DFT results

Q: What does r2SCAN give for W3CrB4 (Imm2) (-1.5% uniaxial strain along [100])?
A: The length of lattice vector a is 3.031 Å, the lattice parameter b is 3.101 Å, the lattice parameter c is 16.71 Å, the mass per unit volume is 13.68 g/cm^3, the average nearest-neighbor distance is 2.056 Å and the shortest W–neighbor distance in the first coordination shell is 2.273 Å.

Q: What does HSE06 give for Cd5ZnS2Te4 (P3m1)?
A: The enthalpy of formation is -0.6 eV atom⁻¹.